Calculated properties

compound; system; theory; remark; result
O3 adsorbed on hydroxylated α-quartz SiO2(10-10) (7.6 vicinal SiOH nm⁻²); molecularly adsorbed at 0.76 per nm²; ωB97M-V//r2SCAN+rVV10; the same calculation in r2SCAN+rVV10 missed its lab check; adsorption energy (negative if bound) -0.25 eV
N2 on Cp-precovered Rh(111) (1.9 Cp/nm²); periodic surface cell of 1.57 square nanometres; rev-vdW-DF2; this method missed its lab check on clean surfaces; adsorption energy (negative if bound) -0.63 eV
Al(CH3)3/Al3Ti(110) (Al termination, CH3CH(CH3)O precoverage 3.6 nm⁻²); periodic surface cell of 1.4 square nanometres; RPBE//rev-vdW-DF2; "the same calculation in rev-vdW-DF2 missed its lab check on clean surfaces; an adsorbed state may be short-lived"; adsorption energy (negative if bound) 0.32 eV
Zn(C2H5)2 adsorbed on W(110); -; r2SCAN+rVV10//rev-vdW-DF2; "the same calculation in rev-vdW-DF2 missed its lab check; some starts fell apart, so it may be short-lived"; "adsorption energy (negative if bound) -2.24 eV; formation energy (against Zn(s), CH4(g) and H2(g)) 1.98 eV"
GaMe3 adsorbed on Si(111), with one OH on each top Si atom; coverage 0.87 per nm², intact; rev-vdW-DF2//r2SCAN+rVV10; "not checked against measurements; an idealized termination"; adsorption energy (negative if bound) -0.64 eV
ZnEt2 adsorbed on hydroxylated tetragonal SrTiO3(001), SrO-ended, with 3.3 OH that bridge two Sr and 3.3 lattice OH per nm²; molecularly adsorbed at 0.83 per nm²; ωB97M-V//r2SCAN+rVV10; "not checked against measurements; the real surface's reconstruction is left out; the surface is metastable, as it has a lower form; a bond of the surface opens"; adsorption energy (negative if bound) -1.81 eV
CoCl2 adsorbed on the mixed cobalt/silicon-terminated (100) face of CoSi already covered with 15.4 hydrogen atoms per square nanometer; periodic surface cell of 1.17 square nanometres; optB88-vdW//rev-vdW-DF2; the same calculation in rev-vdW-DF2 missed its lab check on clean surfaces; "adsorption energy (negative if bound) -2.76 eV; change in adsorption energy from the clean surface (positive if weaker) 1.09 eV"
PH3 on fluorinated cubic bixbyite Y2O3(111) at 9.3 F nm⁻²; molecularly adsorbed at 0.52 per nm²; r2SCAN+rVV10; "not checked against measurements; one of several forms of this termination"; adsorption energy (negative if bound) -0.51 eV
Al(C2H5)3/RuAl(100) (Al termination, CO precoverage 7.4 nm⁻²); periodic surface cell of 1.07 square nanometres; optB88-vdW//rev-vdW-DF2; "the same calculation in rev-vdW-DF2 missed its lab check on clean surfaces; the layer rearranges into a lower form than its reference"; adsorption energy (negative if bound) -1.37 eV
CO2 adsorbed on hydroxylated bixbyite In2O3(111), with 3.4 bridging OH per nm²; coverage 0.56 per nm², intact; rev-vdW-DF2//r2SCAN+rVV10; "not checked against measurements; a bond of the surface opens"; adsorption energy (negative if bound) -0.61 eV
cyclo[C(CH3)(SiCl3)CHCHCHCH] on the Si-terminated (021) surface of ZrSi2 (c < a < b setting); -; r2SCAN+rVV10//rev-vdW-DF2; the same calculation in rev-vdW-DF2 missed its lab check; "adsorption energy (negative if bound) -1.25 eV; formation energy (against CH4(g), SiH4(g), HCl(g) and H2(g)) 3.52 eV"
AlH(CH3)2 on chlorine-covered, Al-terminated θ-CuAl2(001) (Cl coverage 9.6 nm⁻²); periodic surface cell of 1.46 square nanometres; optB88-vdW//rev-vdW-DF2; "the same calculation in rev-vdW-DF2 missed its lab check on clean surfaces; the surface itself rearranges; the layer rearranges into a higher form than its reference, and a lower one may exist; the layer has a lower arrangement that the search missed; may include a further rebuilding of the surface"; adsorption energy (negative if bound) -1.50 eV